orthorhombic SrMg2Ag3 in No. 65 by r2SCAN => heat of formation -0.22 eV/atom
LiGa3 in I4/mmm, no spin by r2SCAN => heat of formation -0.15 eV/atom
tetragonal ReO2F in No. 123 by r2SCAN+rVV10 => heat of formation -1.84 eV/atom
tetragonal La2InBi4 in No. 115 by r2SCAN+rVV10 => heat of formation -0.75 eV/atom